Simulation summary

At the HSEsol level, the (110) surface of InBN2 [I-42d] (6.3 Å film) shows an ionization energy of 5.45 eV. According to GAM, the (1 0 1) surface of Au2In [I4/mcm] (9.1 Å film) has a work function of 4.31 eV. According to mBEEF, Cd substituting for Ga in AgGaSe2 [P-4m2] (1 in 8) (remark: doubtful: it includes the strain energy of another functional's geometry) has a substitution energy of 0.49 eV. At the PET-OMat-S (machine-learned potential) level, ZrMnPt2 [I4/mmm] shows a volume of 16.3 Å³/atom. According to DFT-PBEsol, the (100) surface of NpCu2Ge2 [I4/mmm] (8.0 Å film) (remark: doubtful) has a density of states within about 0.2 eV of the Fermi level of 1.776 states/eV per atom and a spin polarisation near the Fermi level of 80.44 %. At the DFT-PBEsol level, neutral antisite Pd on the Mg sublattice (PdMg) in MgPd4Sb [C2/m] (36-atom cell, from the pure elements) shows a formation energy of 1.11 eV. According to BEEF-vdW, the (010) surface of Pb5SnTe6 [C2/m] (13.6 Å film) has an ionization energy of 4.76 eV. At the DFT-PBEsol level, Ga at the Li position (GaLi) in ilmenite LiNbO3 (1 in 8) shows a substitution energy of 3.40 eV. According to DFT-PBEsol, the (3 1 1) surface of alpha-Sn (5.9 Å film, hydrogen-capped) has a surface energy relative to the bulk and H2 molecules of 0.560 J/m². According to N12, CaLa2Ni4Ga2 [C2/m] has a theoretical band gap of 0.00 eV. At the DFT-PBEsol level, a neutral H interstitial in CsB3H8 [Cmcm] (72-atom cell) shows a net spin moment of the cell of 1 μB and a largest spin moment on one atom of 0.132 μB. At the DFT-HSE06 level, neutral antisite Ta on the Hf sublattice (TaHf) (site 1 of 2) in Hf2Ta3Mo3C8 [P1] (32-atom cell, from the pure elements) (remark: doubtful: it includes the strain energy of another functional's geometry) shows a formation energy of 0.60 eV.